Calculations on an O atom (bonded to 1 In, 1 Ga and 1 Zn; 3.58 Å from the defect) at an O vacancy holding one H (charge +1; as H on metal; the missing O was bonded to 1 In, 1 Ga and 1 Zn; nearest metals Zn at 2.0 Å, Ga at 2.0 Å, In at 2.5 Å, Ga at 2.7 Å and Ga at 3.1 Å) in amorphous InGaZnO4 with r²SCAN (remark: such values missed their lab check; a learned potential made the glass) yield a NQCC C_Q for ¹⁷O of 5.00 MHz and an asymmetry η$_Q$ of the quadrupole coupling tensor of 0.62.